First-principles data

Formula  System  Theory  Remark  Result
Sn4 cluster adsorbed on clean alpha-Al<sub>2</sub>O<sub>3</sub>(0001)  most stable isomer lying flat on the surface  r2SCAN+rVV10  the flat form isn't level  shortest Sn-Sn distance within the cluster 2.79 Å; shortest distance to a surface O atom 2.28 Å; net Bader charge on the cluster 0.18 e; net Hirshfeld spin moment on the cluster 0.0 μB; adhesion energy against the free cluster frozen in this shape (positive if bound) 3.36 eV
cluster of 4 Sn atoms on Si(111) terminated by a single H on each top Si atom  most stable isomer lying flat on the surface  r2SCAN+rVV10  the flat form isn't level  shortest Sn-Sn distance within the cluster 2.81 Å; shortest distance to a surface H atom 2.29 Å; net Bader charge on the cluster 0.07 e; net Hirshfeld spin moment on the cluster 0.0 μB; adhesion energy against the free cluster frozen in this shape (positive if bound) 0.51 eV
Sn_5 on α-cristobalite SiO<sub>2</sub>(101) with 4.9 F/nm²  most stable isomer lying flat on the surface  r2SCAN+rVV10  the flat form isn't level  shortest Sn-Sn distance within the cluster 2.78 Å; shortest distance to a surface F atom 3.52 Å; net Bader charge on the cluster 0.12 e; net Hirshfeld spin moment on the cluster 0.0 μB; adhesion energy against the free cluster frozen in this shape (positive if bound) 0.46 eV
Sn5 cluster on Ti(0001)  minimum-energy piled-up or vertical arrangement  PBEsol  the program warned about an electronic state; the slab's magnetism may be an artefact  shortest Sn-Sn distance within the cluster 2.89 Å; shortest distance to a surface Ti atom 2.59 Å; net Hirshfeld spin moment on the cluster 0.0 μB; adhesion energy against the free cluster frozen in this shape (positive if bound) 12.64 eV
MgO(100)-supported Sn_4 cluster (bare support)  minimum-energy piled-up or vertical arrangement  r2SCAN+rVV10  -  shortest Sn-Sn distance within the cluster 2.74 Å; shortest distance to a surface O atom 2.27 Å; net Bader charge on the cluster -0.27 e; net Hirshfeld spin moment on the cluster 0.0 μB; adhesion energy against the free cluster frozen in this shape (positive if bound) 2.66 eV
Sn2 cluster on Ru(0001)  most stable isomer lying flat on the surface  r2SCAN+rVV10  -  shortest Sn-Sn distance within the cluster 3.14 Å; shortest distance to a surface Ru atom 2.72 Å; net Bader charge on the cluster 0.64 e; net Hirshfeld spin moment on the cluster 0.0 μB; adhesion energy against the free cluster frozen in this shape (positive if bound) 7.40 eV
clean Ti-terminated TiN(111) surface with an adsorbed Sn_2 cluster  most stable isomer lying flat on the surface  PBEsol  the program warned about an electronic state; the slab's magnetism may be an artefact  shortest Sn-Sn distance within the cluster 2.94 Å; shortest distance to a surface Ti atom 2.75 Å; net Bader charge on the cluster -1.15 e; net Hirshfeld spin moment on the cluster 0.0 μB; adhesion energy against the free cluster frozen in this shape (positive if bound) 6.84 eV
AlN(10-10)-supported Sn_4 cluster (bare support)  minimum-energy piled-up or vertical arrangement  r2SCAN+rVV10  -  shortest Sn-Sn distance within the cluster 2.77 Å; shortest distance to a surface N atom 2.22 Å; net Bader charge on the cluster -0.05 e; net Hirshfeld spin moment on the cluster 0.0 μB; adhesion energy against the free cluster frozen in this shape (positive if bound) 4.89 eV
GaN(10-10)-supported Sn_3 cluster (bare support)  minimum-energy piled-up or vertical arrangement  r2SCAN+rVV10  -  shortest Sn-Sn distance within the cluster 2.66 Å; shortest distance to a surface N atom 2.17 Å; net Bader charge on the cluster 0.44 e; net Hirshfeld spin moment on the cluster 0.0 μB; adhesion energy against the free cluster frozen in this shape (positive if bound) 3.28 eV
4-atom Sn cluster on the bare (001) surface of tetragonal, β-Mo<sub>2</sub>N-type W<sub>2</sub>N  most stable isomer lying flat on the surface  PBEsol  the surface is metastable, as it has a lower form  shortest Sn-Sn distance within the cluster 3.07 Å; shortest distance to a surface N atom 2.61 Å; net Bader charge on the cluster -0.01 e; net Hirshfeld spin moment on the cluster 0.0 μB; adhesion energy against the free cluster frozen in this shape (positive if bound) 11.80 eV
tin cluster (n = 3) on a monolayer WSe<sub>2</sub> support  most stable isomer lying flat on the surface  r2SCAN+rVV10  -  shortest Sn-Sn distance within the cluster 3.01 Å; shortest distance to a surface Se atom 2.73 Å; net Bader charge on the cluster 0.30 e; net Hirshfeld spin moment on the cluster 0.0 μB; adhesion energy against the free cluster frozen in this shape (positive if bound) 1.07 eV
cluster of 4 Sn atoms on the clean Ta termination of θ-TaN(0001)  most stable isomer lying flat on the surface  PBEsol  -  shortest Sn-Sn distance within the cluster 2.99 Å; shortest distance to a surface Ta atom 2.80 Å; net Bader charge on the cluster -0.68 e; net Hirshfeld spin moment on the cluster 0.0 μB; adhesion energy against the free cluster frozen in this shape (positive if bound) 12.52 eV